Rh$_2$NiSb (#59) by r2SCAN → states at the Fermi level per eV per atom of its element (Rh 4d) 0.69, states at the Fermi level per eV per atom of its element (Ni 3d) 1.08, states at the Fermi level per eV per atom of its element (Sb 5s) 0.024, states at the Fermi level per eV per atom of its element (Sb 5p) 0.23
Ba$_2$InSnO$_6$ (#225) by r2SCAN → states at the Fermi level per eV per atom of its element (Ba 5d) 0.036, states at the Fermi level per eV per atom of its element (In 5s) 0.00, states at the Fermi level per eV per atom of its element (In 5p) 0.011, states at the Fermi level per eV per atom of its element (Sn 5s) 0.00, states at the Fermi level per eV per atom of its element (Sn 5p) 0.007, states at the Fermi level per eV per atom of its element (O 2p) 0.95
Mn$_3$Rh$_4$Si (#139) by r2SCAN → states at the Fermi level per eV per atom of its element (Mn 3d) 0.52, states at the Fermi level per eV per atom of its element (Rh 4d) 0.54, states at the Fermi level per eV per atom of its element (Si 3p) 0.10
IrPdBi$_6$ (#148) by r²SCAN+rVV10 → states at the Fermi level per eV per atom of its element (Ir 5d) 0.45, states at the Fermi level per eV per atom of its element (Pd 4d) 0.13, states at the Fermi level per eV per atom of its element (Bi 6s) 0.035, states at the Fermi level per eV per atom of its element (Bi 6p) 0.51
Li4Pu3ZrS8 (R-3m) by r2SCAN → states at the Fermi level per eV per atom of its element (Pu 6d) 0.28, states at the Fermi level per eV per atom of its element (Pu 5f) 1.79, states at the Fermi level per eV per atom of its element (Zr 4d) 0.84, states at the Fermi level per eV per atom of its element (S 3p) 0.050
HfTiAuN (Cmcm) by r2SCAN → states at the Fermi level per eV per atom of its element (Hf 5d) 0.41, states at the Fermi level per eV per atom of its element (Ti 3d) 0.44, states at the Fermi level per eV per atom of its element (Au 5d) 0.048, states at the Fermi level per eV per atom of its element (N 2p) 0.034
Cr$_2$RuC (#160) by r2SCAN → states at the Fermi level per eV per atom of its element (Cr 3d) 1.01, states at the Fermi level per eV per atom of its element (Ru 4d) 0.68, states at the Fermi level per eV per atom of its element (C 2p) 0.11
Mg$_4$AgAu$_3$ (#166) by r2SCAN → states at the Fermi level per eV per atom of its element (Ag 4d) 0.028, states at the Fermi level per eV per atom of its element (Au 5d) 0.046
Y$_2$PtIn$_8$ (#123) by r2SCAN → states at the Fermi level per eV per atom of its element (Y 4d) 0.48, states at the Fermi level per eV per atom of its element (Pt 5d) 0.20, states at the Fermi level per eV per atom of its element (In 5s) 0.094, states at the Fermi level per eV per atom of its element (In 5p) 0.24
MoSb$_2$S (#12) by r2SCAN → states at the Fermi level per eV per atom of its element (Mo 4d) 0.30, states at the Fermi level per eV per atom of its element (Sb 5s) 0.012, states at the Fermi level per eV per atom of its element (Sb 5p) 0.11, states at the Fermi level per eV per atom of its element (S 3p) 0.045
CaRh$_4$Si$_3$ (#123) by r2SCAN → states at the Fermi level per eV per atom of its element (Ca 3d) 0.25, states at the Fermi level per eV per atom of its element (Rh 4d) 0.32, states at the Fermi level per eV per atom of its element (Si 3p) 0.24
ScAg$_6$Si$_2$ (#123) by r2SCAN → states at the Fermi level per eV per atom of its element (Sc 3d) 0.77, states at the Fermi level per eV per atom of its element (Ag 4d) 0.054, states at the Fermi level per eV per atom of its element (Si 3p) 0.32
Ni$_5$IrTe$_{12}$ (#12) by r²SCAN+rVV10 → states at the Fermi level per eV per atom of its element (Ni 3d) 0.43, states at the Fermi level per eV per atom of its element (Ir 5d) 0.27, states at the Fermi level per eV per atom of its element (Te 5s) 0.015, states at the Fermi level per eV per atom of its element (Te 5p) 0.45
LaCu2Sn (Pmmn) by r2SCAN → states at the Fermi level per eV per atom of its element (La 5d) 0.92, states at the Fermi level per eV per atom of its element (La 4f) 0.080, states at the Fermi level per eV per atom of its element (Cu 3d) 0.069, states at the Fermi level per eV per atom of its element (Sn 5s) 0.020, states at the Fermi level per eV per atom of its element (Sn 5p) 0.27
Sc3Hf (Pmm2) by r2SCAN → states at the Fermi level per eV per atom of its element (Sc 3d) 0.91, states at the Fermi level per eV per atom of its element (Hf 5d) 1.28
CrCo2ZnN (P4/mmm) by r2SCAN → states at the Fermi level per eV per atom of its element (Cr 3d) 0.94, states at the Fermi level per eV per atom of its element (Co 3d) 0.55, states at the Fermi level per eV per atom of its element (Zn 3d) 0.006, states at the Fermi level per eV per atom of its element (N 2p) 0.096
Ca$_6$RuSb$_2$ (#189) by r²SCAN+rVV10 → states at the Fermi level per eV per atom of its element (Ca 3d) 0.23, states at the Fermi level per eV per atom of its element (Ru 4d) 0.16, states at the Fermi level per eV per atom of its element (Sb 5s) 0.011, states at the Fermi level per eV per atom of its element (Sb 5p) 0.18
YAg$_2$ (#139) by r2SCAN → states at the Fermi level per eV per atom of its element (Y 4d) 0.66, states at the Fermi level per eV per atom of its element (Ag 4d) 0.024
Gd$_8$CrTe$_{13}$Cl (#36) by r²SCAN+rVV10 → states at the Fermi level per eV per atom of its element (Gd 5d) 0.016, states at the Fermi level per eV per atom of its element (Gd 4f) 0.003, states at the Fermi level per eV per atom of its element (Cr 3d) 0.004, states at the Fermi level per eV per atom of its element (Te 5s) 0.00, states at the Fermi level per eV per atom of its element (Te 5p) 0.037, states at the Fermi level per eV per atom of its element (Cl 3p) 0.002
ZrMo$_3$B$_2$C$_2$ (#38) by r2SCAN → states at the Fermi level per eV per atom of its element (Zr 4d) 0.25, states at the Fermi level per eV per atom of its element (Mo 4d) 0.57, states at the Fermi level per eV per atom of its element (B 2p) 0.051, states at the Fermi level per eV per atom of its element (C 2p) 0.19
Rh$_2$Te (#189) by r2SCAN → states at the Fermi level per eV per atom of its element (Rh 4d) 0.43, states at the Fermi level per eV per atom of its element (Te 5s) 0.029, states at the Fermi level per eV per atom of its element (Te 5p) 0.19
CaPt3Al6 (P21/m) by r2SCAN → states at the Fermi level per eV per atom of its element (Ca 3d) 0.32, states at the Fermi level per eV per atom of its element (Pt 5d) 0.13, states at the Fermi level per eV per atom of its element (Al 3p) 0.26
CuNi$_6$S$_8$ (#148) by r2SCAN → states at the Fermi level per eV per atom of its element (Cu 3d) 0.081, states at the Fermi level per eV per atom of its element (Ni 3d) 0.36, states at the Fermi level per eV per atom of its element (S 3p) 0.26
LaPd$_4$Se$_2$ (#136) by r2SCAN → states at the Fermi level per eV per atom of its element (La 5d) 0.26, states at the Fermi level per eV per atom of its element (La 4f) 0.068, states at the Fermi level per eV per atom of its element (Pd 4d) 0.56, states at the Fermi level per eV per atom of its element (Se 4p) 0.37